We ran DD-r²SCAN on Ba on Hf's site next to a vacancy of O in monoclinic HfO2 (P21/c) (on the O site with 3 Hf neighbours at a mean 2.08 Å, net spin 0 μB at charge -2 and 1 μB at charge -3) (remark: a lower electronic state was found; the host also self-traps holes; such values missed their lab check) and found that its FWHM at 0 K of the luminescence from hole capture by a centre of charge -3 is 0.49 eV.
When an O atom (neighbours Ga at 1.96 Å (which has 4 O), Ga at 2.00 Å (4 O), In at 2.15 Å (5 O), In at 2.23 Å (6 O); 2.98 Å from the defect) at an O vacancy (charge +2; the missing O was bonded to 1 In and 2 Ga; nearest metals In at 2.2 Å, Ga at 2.4 Å, Ga at 2.8 Å, In at 2.9 Å and In at 3.4 Å) in amorphous In-Ga-O with In:Ga = 1:1 (1 eV broadening applied, energy calibrant: measured ZnO peak) is calculated with r²SCAN with a full core hole (remark: not checked against measurements; a learned potential made the glass; includes a lasting rearrangement of the glass), the O K-edge absorption cross section at the 1st of 2 peaks is 2.09 Mb and the O K-edge XAS intensity at the top of peak 2 of 2 (as a cross section) is 0.69 Mb.
We ran G0W0@ωB97X-D3(BJ)//ωB97X-D3(BJ) on gaseous Ir(CO)4 (name: tetracarbonyliridium) (remark: not checked against measurements) and found that its ionisation energy of occupied level 1, counted from the highest, degenerate levels grouped is 7.1 eV, its ionisation energy of occupied level 2, counted from the highest, degenerate levels grouped is 9.3 eV, its ionisation energy of occupied level 3, counted from the highest, degenerate levels grouped is 9.7 eV, its ionisation energy of occupied level 4, counted from the highest, degenerate levels grouped is 9.9 eV, its ionisation energy of occupied level 5, counted from the highest, degenerate levels grouped is 11.4 eV and its ionisation energy of occupied level 6, counted from the highest, degenerate levels grouped is 15.3 eV.
We ran PBEsol on r²SCAN geometries on the intrinsic stacking fault on (111) in a random zinc-blende Cd0.75Hg0.25Te alloy (without segregation) (remark: the same calculation in r2SCAN missed its lab check) and found that its stacking fault energy is 15.2 mJ/m².
We ran LAK ΔSCF on r²SCAN geometries on a Ga atom (neighbours O at 1.79, 1.83, 1.86 and 1.90 Å; nearest metal Ga at 2.92 Å; 2.4 Å from the defect) at interstitial H (charge +1; as a hydroxyl; nearest metals Ga at 2.4 Å, Ga at 2.4 Å, Ga at 3.0 Å, Ga at 3.1 Å and In at 3.4 Å) in amorphous In-Ga-O with In:Ga = 1:2 (remark: not checked against measurements; a learned potential made the glass; without the cell's charged background, about 0.2 eV higher per unit of positive charge) and found that its gallium 2p core-level binding energy minus its mean value in the film without defects is 0.58 eV.
When the reaction HCOOH* → CHOH* + O* on Ir(211) precovered with 1.6 acac per nm² (1.82 nm² cell, acac: acetylacetonate) is calculated with rev-vdW-DF2 (remark: the layer has a lower arrangement that the search missed; counts from the reactant's rearranged layer; the top may be too high, as its layer is in a higher form than the reactant's; the search may have missed a lower arrangement of the layer), the O-C bond length in the transition state (breaking bond) is 1.97 Å, the rigid-slab imaginary frequency at the first-order saddle point, given as a positive number is 355 cm-1, the Bader charge on the adsorbate in the transition state (net) is -0.63 e and the E_ZPE(TS) − E_ZPE(IS) is -0.05 eV.
When a Ge atom (bonded to 1 H at 1.68 Å, 2 Si at 2.35 to 2.36 Å and 1 Ge at 2.41 Å; bonded to the added H; 7.4 Å into the Si0.75Ge0.25 from the interface) at interstitial H (charge +1; 8.1 Å into the Si0.75Ge0.25 from the interface) in a stack of SiO2/Si0.75Ge0.25(001) stack with the Si0.75Ge0.25 coherently strained to silicon is calculated with HSE (remark: one small model of the interface; the alloy is an ordered stand-in), the ground-state intrinsic atomic orbital charge q_IAO of Ge is 0.16 e.
We ran r²SCAN+rVV10//rev-vdW-DF2 on SiH2Cl adsorbed on Ni/Si-terminated NiSi(111) precovered with 7.8 Ni per nm² (1.16 nm² cell) (remark: the same calculation in rev-vdW-DF2 missed its lab check on clean surfaces; an adsorbed state may be short-lived) and found that its formation energy referenced to gas-phase SiH4, HCl and H2 is -2.95 eV and its adsorption energy relative to that on the clean surface (positive = destabilized) is -1.06 eV.
We ran r²SCAN on HSE06 geometries on titanium-site cobalt in antiferrodistortive SrTiO3 (charge 0, spin 1/2, about C1 symmetry, nucleus: O with 1 Co at 1.83 Å, 1 Ti at 2.13 Å and 4 Sr at 2.63 to 2.79 Å, 1.83 Å from the atom with the most spin) (remark: some of the distortion may be the host's own; in a test radical the isotropic part was over 25% off the all-electron value) and found that its isotropic ¹⁷O hyperfine constant A_iso is -9.86 MHz and its A_dip(¹⁷O) (A∥ = A_iso + 2A_dip) is -15.5 MHz.
We ran r²SCAN on the calcium–boron complex (Ca_Ga–B_Ga) in GaN (charge -1, Cs symmetry, local vibrational mode: the 2nd highest of 8 found about its light atoms) (remark: the structure may be metastable in r2SCAN) and found that its ν_harm is 887 cm-1 and its harmonic local-mode frequency with boron-10 substituted for the defect's boron-11 atom is 916 cm-1.
When rock salt Al0.67Sc0.33N with Hf on 2.08% of the cation sites and C on 2.08% of the anion sites (stress-free, one quasi-random Al31Sc16HfCN47 cell) is calculated with HSE06 on r²SCAN+rVV10 geometries (remark: the same calculation in r2SCAN+rVV10 missed its lab check), the relative energy (wurtzite phase = 0) is 105.0 meV per formula unit.
When Br trapped at a vacancy of Ru in Ru2Al3 (I4/mmm) (Br next to 4 Ru and 5 Al, one Al atom moved from its own site to a site of Ru, including the vacancy's formation, Br taken from HBr with release of H2, removed Ru referred to the pure element) is calculated with RPBE on rescaled r²SCAN geometries (remark: not checked against measurements), the solution energy E_sol excluding zero-point energy is 4.93 eV and the E_sol incl. r2SCAN ZPE is 4.94 eV.
When O vacancy with added N near the amorphous HfO2/amorphous SiO2 interface (in the amorphous HfO2, 0.3 Å away from interface 1) is calculated with HISS (remark: one site in one model; a lower structure may be missing; not checked against measurements), the E_reaction (passivation, N2 reservoir) at E_F = E_midgap of amorphous HfO2, negative for exothermic is -0.09 eV and the passivation energy relative to NH3 less 3/2 H2, E_F at midgap of amorphous HfO2 (negative if exothermic) is 1.13 eV.
When the band of the bend of OH bonded to Hf and Si (one mode per cell) at the reacting site before the step O-HfI3* + NH3 → O-HfI2(NH2)* + HI (earlier: HfI4 binds at O-H and loses I as HI) on hydroxylated α-cristobalite SiO2(101) (single silanols, 4.9 OH/nm²) (slab model with a cell area of 1.6 nm²) is calculated with r²SCAN+rVV10 (remark: such values missed their lab check in r2SCAN+rVV10), the ν̃_harm is 1148 cm-1 and the vibrational wavenumber in the harmonic approximation with hydrogen exchanged for deuterium is 872 cm-1.
We ran r²SCAN on substitutional P on the Al site at the Σ5(210)[001] symmetric tilt grain boundary of CsCl-type NiAl (solute coverage of 5.45 nm⁻²) and found that its shortest P–Ni interatomic distance is 2.21 Å, its net Bader charge of the P solute atom is -0.39 e and its expansion normal to the boundary relative to the clean boundary is -0.14 Å.
We ran rev-vdW-DF2//r²SCAN+rVV10 on the reaction Zn* + 2 F* + 2 Htfac(g) → Zn vacancy + Zn(tfac)2(g) + 2 HF(g) (tfac = trifluoroacetylacetonate) at a top Zn atom (originally bonded to 5 F) on (110) facet of ZnF2 (in-plane supercell area: 1.65 nm2) (remark: r2SCAN+rVV10 missed its lab check on which materials etch) and found that its overall reaction energy, normalized per atom removed is 2.25 eV.
We ran ωB97M-V//PBE0-D3(BJ) on the gas-phase reaction [ZnMeBr]2 → 2 ZnMeBr (remark: not checked against measurements) and found that its reaction free energy at 500 K and 1 bar is -5 kJ/mol and its reaction free energy at 700 K and 1 bar is -33 kJ/mol.
We ran LAK with a full core hole on r²SCAN geometries on an O atom (neighbours Ga at 1.94 Å (which has 5 O), In at 2.06 Å (5 O), In at 2.11 Å (6 O)) in amorphous In-Ga-Zn oxide (In:Ga:Zn = 10:1:1) (defect-free, quenched sample 4, rearranged to a lower form, 1 eV broadening, energy scale calibrated to ZnO's measured peak) (remark: not checked against measurements; a learned potential made the glass) and found that its O K-edge absorption cross section at the 1st of 2 peaks is 1.00 Mb and its O K-edge XAS intensity at the top of peak 2 of 2 (as a cross section) is 0.67 Mb.
When a Ga atom (neighbours O at 1.82, 1.83 and 1.85 Å; H at 1.58 Å; nearest metal Ga at 3.07 Å; 1.58 Å from the defect) at an O vacancy holding one H (charge +1; as H on metal; the missing O was bonded to 3 Ga; nearest metals Ga at 1.9 Å, Ga at 2.0 Å, Ga at 2.1 Å, Ga at 3.0 Å and Ga at 3.5 Å) in amorphous Ga-Zn-O with Ga:Zn = 5:1 is calculated with r²SCAN ΔSCF (remark: not checked against measurements; a learned potential made the glass; without the cell's charged background, about 0.2 eV higher per unit of positive charge), the gallium 2p core-level binding energy minus its mean value in the film without defects is -0.50 eV.
When a free-standing 0.49 nm thick (0001) film of Ta2N (P-3m1) (3 atomic layers, both faces Ta-terminated and cut 1.26 Å above the next N layer) is calculated with PBEsol on rescaled r²SCAN geometries (remark: not checked against measurements), the per-atom excess energy E_exc vs. bulk (0 K) is 1.085 eV atom⁻¹ and the effective surface energy γ_eff at 0 K (excess energy per nominal area) is 3.21 J m⁻².
We ran r²SCAN+rVV10//rev-vdW-DF2 on SiOC(CF3)(CHC(CF3)(O))* dissociation to Si* + hfac* on the (100) facet of rhodium (hfac: hexafluoroacetylacetonate) (remark: not checked against measurements) and found that its energy of reaction with all species adsorbed separately is -0.44 eV.
When aluminum-site iron in ordered Ga0.75Al0.25P (P-43m, #215) (ordered alloy) is calculated with HSE (remark: less sure for a partly filled d or f shell; this method missed its lab check), the E(0/−1) - E_VBM is 0.79 eV and the E_CBM - E(0/−1) is 1.50 eV.
When interstitial H in amorphous Ga-Zn-O with an Ga/Zn atomic ratio of 2/1 (avg. over sites) is calculated with r²SCAN + transition-state theory (remark: a learned potential made the glass; not checked against measurements), the log10 k_hop(250 °C) in s⁻¹, minimum-E_a transfer of H from a metal cation to a lattice oxygen giving OH, charge state -1 is -0.5.
When the reaction Si-N + HCl → Si-Cl + H-N of one molecule with one Si-N bond in amorphous hydrogenated silicon-rich nitride (SiN:H) with 13 atomic percent hydrogen (simulation cell Si52N56H16) (at one 1.76 Å bond picked for a low product, with the attacked Si bonded to 1 H, 2 N and 1 Si, and the leaving N to 3 Si at angles of 119° and 125° to the bond, in the product) is calculated with r²SCAN+rVV10 (remark: the glass is a bond-switching model), the QTAIM charge of the attacked Si center is 2.10 e, the Bader charge on the leaving N atom is -1.98 e, the Bader charge of the chlorine from the molecule is -0.77 e and the Bader charge of the transferred hydrogen is 0.46 e.